Simulation summary

tetragonal GeSc2Te4 in I-4m2, (100) surface, 5.8 Å film by HSEsol => electron affinity 3.94 eV
tetragonal PdPt5 in P4/mmm, Fe-for-Pd substitution, 1 in 4 by hybrid DFT (HSE06) (remark: doubtful: the cells may be in different spin or electronic states, so their differences needn't come from the stated change) => density of states within about 0.4 eV of the Fermi level 0.596 states/eV per atom
monoclinic La2O6ScTi in P21/c, (010) surface, 8.5 Å film by hybrid DFT (HSE06) => electron affinity 1.74 eV
monoclinic Hf5S4Se4Te2 in Cm, Bi-for-Se substitution (site 3 of 4), 1 in 8 by r²SCAN+D3(BJ)+SOC (remark: doubtful: it includes the strain energy of another functional's geometry) => substitution energy 2.89 eV
tetragonal OV in P4/nmm, (100) surface, 7.0 Å film by PBEsol+DMFT => largest lasting moment of a d shell in the paramagnet 0.999 μB, largest instantaneous moment of a d shell 1.913 μB, mass enhancement of the quasiparticles 1.744
rhombohedral As3S4Sc8Se in R-3m, Te-for-S substitution (site 1 of 2), 1 in 8 by DFT (PBEsol) => substitution energy 2.29 eV
K5AuI4 in I4/mmm, neutral K vacancy (next to 6 I), 30-atom cell, from the pure elements by DFT (PBEsol) => defect formation energy 4.22 eV
Rh5Zn, thin (101)-oriented layer, about 10 Å thick ({331} on the underlying cubic axes), with Pt for the outermost Rh by DFT (PBEsol) => mean distance to the nearest neighbour 2.601 Å, height between the outermost atoms 9.444 Å, distance from a replaced site to the nearest atom of the rest of the film 2.569 Å
rhombohedral GaHf2Mn3 in R-3m, neutral Mn on the Ga site, 24-atom cell by DFT (r2SCAN) (remark: doubtful) => density of states within about 0.4 eV of the Fermi level 0.954 states/eV per atom, spin polarisation near the Fermi level -13.69 %, net spin moment of the cell 20.22 μB, largest spin moment on one atom 2.664 μB
orthorhombic InZn3 in Cmcm by hybrid DFT (HSE06) => density of states within about 0.2 eV of the Fermi level 0.231 states/eV per atom
monoclinic Bi2O2S3Sr2 in C2/m by hybrid DFT (HSE06) => energy of formation -1.58 eV/atom
orthorhombic IrRhTi2 in Cmcm, (001) surface, 6.4 Å film by BEEF-vdW (remark: doubtful: it includes the strain energy of another functional's geometry) => surface energy 2.15 J/m2
monoclinic Ag2HgS3SiTe in Cm by PET-MAD-S 1.6 (machine-learned potential) => bulk modulus 47 GPa
triclinic B2Pd13 in P-1, Ga-for-B substitution, 1 in 4 by DFT (PBEsol) => density of states within about 0.4 eV of the Fermi level 1.062 states/eV per atom
trigonal Cl6CsHgTl in P312, (11-20) surface, 3.4 Å film by N12-SX => electron affinity 3.76 eV
monoclinic O5TiW in Cm, (010) surface, 5.7 Å film by DFT (PBEsol) => computed smallest direct gap 2.226 eV
orthorhombic AlMgPt in Pnma, neutral Al interstitial, 24-atom cell by DFT (r2SCAN) => largest shift of a host atom 0.757 Å
rhombohedral Rh3SiZr2 in R-3m, Sn-for-Si substitution, 1 in 4 by DFT (PBEsol) => density of states within about 0.4 eV of the Fermi level 0.697 states/eV per atom
hexagonal Co5Ge3 in P63/mcm by PET-OMat-S (machine-learned potential) => shear modulus (Hill average) 33.57 GPa, Young's modulus (Hill average) 93.66 GPa, elastic constant C11 234.5 GPa, elastic constant C12 146.1 GPa, elastic constant C13 74.73 GPa, elastic constant C33 278.2 GPa
cubic AlCoMn2 in F-43m, Pd-for-Co substitution, 1 in 8 by MS0 (remark: doubtful: it includes the strain energy of another functional's geometry) => substitution energy -0.91 eV
VCo4Al5 in P4/mmm, (110) surface, 5.9 Å film by DFT (PBEsol) (remark: doubtful) => work function 4.77 eV
Cd3ZnS3Te in P3m1 by HISS => computed band gap 0.95 eV
cubic Laves phase Co2Yb by hybrid DFT (HSE06) => density of states within about 0.4 eV of the Fermi level 0.461 states/eV per atom, spin polarisation near the Fermi level -59.28 %, largest spin moment on one atom 1.812 μB
orthorhombic As4K7Nb in Pmn21, neutral K vacancy (3-fold site), 24-atom cell by DFT (PBEsol) => net spin moment of the cell 1 μB, largest spin moment on one atom 0.119 μB